{"compound": "Re on Ni's site in amorphous Ni55W45", "system": "mean over sites", "method": "PBEsol on r2SCAN geometries", "remark": "not checked against measurements; a learned potential made the glass", "formation energy of the substitutional atom, bulk Re and Ni references [eV]": 0.38}
{"compound": "CH3C(CH2)(CH3)NH2 adsorbed on Co(0001)", "method": "r2SCAN+rVV10//rev-vdW-DF2", "remark": "the same calculation in rev-vdW-DF2 missed its lab check", "energy of formation from CH₄(g), NH₃(g) and H₂(g) [eV]": 2.35}
{"compound": "O_i in a-InGaZnO₄ (quench rate 270 K/ps)", "system": "site hosting a peroxide (O–O) dimer at q = 0, O neighbours In at 2.15, 2.21 Å and Zn at 2.36 Å, partner O neighbours Zn at 1.99, 2.12 Å", "method": "DFT-HSE06", "remark": "a learned potential made the glass; not checked against measurements, and a related check on crystals missed; a single hole may be bound too weakly; one site in one model; a lower form of another sort isn't counted", "E_CBM - E(0/-1) [eV]": 0.37, "E_CBM - E(-1/-2) [eV]": 1.42, "E(0/-1) - E_VBM [eV]": 2.15, "E(-1/-2) - E_VBM [eV]": 1.11}
{"compound": "O vacancy near the interface of SiO₂ on the ±c polar faces of 4H-SiC", "system": "3.1 Å into the amorphous SiO2 from interface 1, the Si face, (0001), of 4H-SiC against SiO2, total charge 0, reaction: Si-Si + NH3 → Si-NH2 + H-Si", "method": "r2SCAN + harmonic transition-state theory", "remark": "one path at one site in one model; the bonds that change differ from those named; an end point may not be fully relaxed; the products have a lower arrangement; only H's modes are counted, with one too many at the saddle; no tunnelling; not checked against measurements", "reverse H/D kinetic isotope effect at 125 °C": 0.7, "reverse H/D kinetic isotope effect at 400 °C": 0.8}
{"compound": "a free-standing (101) film of 8 cation layers cut from polar orthorhombic (Pca21) ZrO2", "system": "polar axis c, with 1 × (O replaced by NH) on each face per 37 Å² cell", "method": "HSE06 on r2SCAN+rVV10 geometries", "remark": "not checked against measurements; includes the effect of the field from its faces' net charge; the bare film is only metastable; it may have no barrier to the lower form; only metastable", "ΔE_rxn of the bare slab with NH₃, evolving H₂O, per O exchanged for NH (negative if exothermic) [eV]": 0.858}
{"compound": "single Na atom on freestanding graphene containing a C monovacancy at 4% biaxial tension", "system": "in its adsorbed configuration", "method": "r2SCAN+rVV10", "net Bader charge of Na [e]": 0.89, "r_min(Na–C) [Å]": 2.51}
{"compound": "In-Ga-Zn oxide (amorphous, 10:1:1 metal atomic ratio)", "system": "O atom (neighbours In at 2.14 Å (which has 5 O), In at 2.15 Å (5 O), In at 2.26 Å (6 O), In at 2.40 Å (5 O); 2.37 Å from the defect) at an O vacancy (charge +2; the missing O was bonded to 4 In; nearest metals In at 2.1 Å, In at 2.2 Å, In at 2.5 Å, In at 2.6 Å and Zn at 3.4 Å)", "method": "LAK on r2SCAN geometries", "remark": "such values missed their lab check; a learned potential made the glass", "electric quadrupole coupling constant C_Q of the O-17 nucleus [MHz]": 4.05, "η (EFG)": 0.27}
{"compound": "monoclinic hafnium oxide", "system": "v_O-Ca_Hf, lowest formation energy configuration for each q", "method": "DD-r2SCAN", "remark": "not checked against measurements", "V_rel (q = -1, EF = VBM) [Å³]": 6.7, "relaxation volume in charge state -1 with the Fermi level at the conduction band minimum [Å³]": 5.5}